First-principles data

Crystal & Symmetry & Method & Result \\
\hline
Ba2InGaSe5 & Cmc21 & r2SCAN+rVV10 shifted to the HSE06 gap & calculated absorption onset relative to the band gap 0.21 eV; lowest photon energy with direct absorption coefficient α_dir ≥ 10 μm⁻¹ 3.03 eV; linear absorption coefficient (direct transitions, 589 nm) 0.32 per μm; photovoltaic efficiency limit of a 0.5 μm film from direct optical transitions 17.5 % \\
YScCmSbO7 & Imma & HSE06 hybrid DFT & calculated E_g^dir 4.52 eV; calculated E_gap with SO coupling 3.91 eV \\
Y3FeTe & P21/m & r2SCAN+rVV10 & mean Y Bader volume 21.4 Å3; mean Fe Bader volume 27.0 Å3; mean Te Bader volume 39.5 Å3 \\
Ti12CuIn3 & P4/mmm & r2SCAN meta-GGA & unscreened plasma frequency 1.86 eV; rms electron group velocity at E_F 1.82 ×10⁵ m/s; interconnect figure of merit ρλ 29.2 ×10⁻¹⁶ Ω m²; lowest plasma frequency ω_p 1.45 eV; largest principal value of ω_p 2.04 eV; best-axis ρλ 25.2 ×10⁻¹⁶ Ω m² \\
ScFeRh2 & P4/mmm & r2SCAN meta-GGA & bare conduction-electron plasma energy E_p 3.07 eV; minimum principal-axis bare plasma energy ħω_p,min 2.98 eV; lowest bulk plasmon energy 10.69 eV; solar absorptance at zero transmittance 42 %; daylight transmittance of a 10 nm film 21 %; energy width ΔE of the hyperbolic window 0.00 eV \\
quadruple perovskite PrCu3Mn4O12 & - & r2SCAN+U & occupation n_5d per Pr atom 1.2; occupied Pr 5d band centre relative to E_F -4.25 eV; occupation n_3d per Cu atom 9.2; occupied Cu 3d band centre relative to E_F -4.15 eV; occupation n_3d per Mn atom 4.8; occupied Mn 3d band centre relative to E_F -4.92 eV \\
FePtAu2 & P4mm & r2SCAN meta-GGA & interband ε_2 at 0.5 eV 76; interband ε_2 at 0.75 eV 38; interband ε_2 at 1 eV 31; interband ε_2 at 1.25 eV 23; interband ε_2 at 1.5 eV 26; interband ε_2 at 2 eV 21 \\
Sc3Zr2Zn3 & Immm & r2SCAN meta-GGA & occupation n_3d per Sc atom 2.1; occupied Sc 3d band centre relative to E_F -1.49 eV; occupation n_4d per Zr atom 3.3; occupied Zr 4d band centre relative to E_F -1.55 eV; occupation n_3d per Zn atom 9.9; occupied Zn 3d band centre relative to E_F -7.27 eV \\
Ba2(BO3)I & P-3m1 & r2SCAN meta-GGA & m_e* 0.49 mₑ \\
Sr3C3H2 & Cmcm & r2SCAN meta-GGA & calculated E_g 1.11 eV \\
NaOsF8 & P4/nmm & HSE06 hybrid DFT & calculated E_g 2.82 eV \\
LaY2Pd4Ga2 & C2/m & r2SCAN meta-GGA & occupation n_4d per Pd atom 9.2; occupied Pd 4d band centre relative to E_F -3.56 eV; occupation n_4s per Ga atom 1.2; occupied Ga 4s band centre relative to E_F -6.80 eV; occupation n_4p per Ga atom 2.3; occupied Ga 4p band centre relative to E_F -2.62 eV \\
Fr2YAgI6 & Fm-3m & HSE06 hybrid DFT & calculated E_g^dir 3.77 eV; calculated E_gap with SO coupling 3.38 eV; calculated minimum direct band gap with spin-orbit coupling 3.53 eV \\
LiCmMo2O8 & I-4 & r2SCAN meta-GGA & energy above the convex hull 8 meV atom⁻¹; cohesive energy (E_coh) 5.83 eV per atom; ρ 6.21 g/cm³; total moment μ_tot 0.00 μB per formula unit; spin-orbit-corrected formation energy per atom -2.540 eV per atom \\
Sr3Pd8Ag & R3m & r2SCAN meta-GGA & formation enthalpy -0.51 eV per atom \\
InTiSe2 & R-3m & r2SCAN meta-GGA & CIELAB lightness L* 77; a* (CIELAB colour) -4; CIELAB b* (+ yellow, − blue) 22; C*_ab 23 \\
Ba2ZnSbN & P21/m & r2SCAN+rVV10 & occupation n_5p per Sb atom 4.7; occupied Sb 5p band center relative to the valence band maximum -1.83 eV; occupation n_2p per N atom 4.7; occupied N 2p band center relative to the valence band maximum -1.65 eV \\
CaZnCo2F8 & Cmmm & HSE06 hybrid DFT & calculated E_g 5.16 eV \\
Pt5SnP & P4/mmm & r2SCAN meta-GGA & spectral reflectance R(λ) at 450 nm 55 %; spectral reflectance R(λ) at 550 nm 53 %; spectral reflectance R(λ) at 633 nm 50 %; spectral reflectance R(λ) at 650 nm 50 % \\
zirconium monosulfide (ZrS) & P63/mmc & r2SCAN meta-GGA & average interband ε₂ between 800 and 2500 nm 34 \\
SrHgPb & P63mc & r2SCAN meta-GGA & CIELAB lightness L* 85; a* (CIELAB colour) -3; CIELAB b* (+ yellow, − blue) 2; C*_ab 3 \\
Ti5RuPd4 & P4/mmm & r2SCAN meta-GGA & unscreened plasma frequency 3.71 eV; rms electron group velocity at E_F 3.26 ×10⁵ m/s; interconnect figure of merit ρλ 12.2 ×10⁻¹⁶ Ω m²; lowest plasma frequency ω_p 1.87 eV; largest principal value of ω_p 4.35 eV; best-axis ρλ 8.98 ×10⁻¹⁶ Ω m² \\
Ba3ZnOs2O9 & P63/mmc & r2SCAN meta-GGA & m_h* (ab plane) 3.9 mₑ; hole effective mass along the c axis 24 mₑ \\
Ni2PtSb & P4/mmm & r2SCAN meta-GGA & total magnetic moment per atom 0.00 μB/atom \\